DFT results

1. Pca2_1 Hf0.5Zr0.5O2(111) ferroelectric capacitor with Ir(111) electrodes under short-circuit boundary conditions, 6 cation planes thick, ordered alloy, fcc Ir strained to fit the film, abrupt single-domain model, polarization counted from cubic fluorite, with 1/2 H added for each outermost cation at its top interface, polarized away from the top interface, at the interface that the polarization points toward: r2SCAN+rVV10 (remark: not checked against measurements) areal number density of film O to electrode Ir contacts 6.6 per nm², minimum d(O–Ir) across the interface (film O, electrode Ir) 2.03 Å, average O–Ir contact length (O in the film, Ir in the electrode) 2.09 Å, areal number density of film Zr to electrode Ir contacts 15.5 per nm², minimum d(Zr–Ir) across the interface (film Zr, electrode Ir) 2.87 Å, average Zr–Ir contact length (Zr in the film, Ir in the electrode) 3.32 Å